Within DFT (r2SCAN), an oxygen vacancy complexed with yttrium-site silicon in C-type Y2O3 (charge -1, on the Y site with 6 O at 2.25 to 2.33 Å) (remark: such values missed their lab check, which had only other elements) is found to have an Y 3d binding energy shift relative to defect-free bulk in the initial-state approximation (single atom 3.0 Å from the defect centre) of -0.05 eV, an yttrium 3d initial-state core-level shift (CLS) in binding energy with respect to the pristine crystal, for the one atom with the lower value among 2 inequivalent types 3.1 Å from the center of the defect of -0.17 eV, an Y 3d BE(defective) − BE(pristine), initial state only, single atom, higher-valued of 2 kinds of site at 3.1 Å from the defect centre of -0.11 eV, an Y 3d binding energy shift relative to defect-free bulk in the initial-state approximation (single atom 3.6 Å from the defect centre) of -0.26 eV, an Y 3d binding energy shift relative to defect-free bulk in the initial-state approximation (single atom 3.7 Å from the defect centre) of -0.18 eV and an Y 3d binding energy shift relative to defect-free bulk in the initial-state approximation (single atom 4.1 Å from the defect centre) of -0.64 eV.